At the LDA level, Al2SbAs (P-6m2) (3 + 3 superlattice) (remark: doubtful: it includes the strain energy of another functional's geometry) shows an E$_{f}$ of -0.12 eV/atom.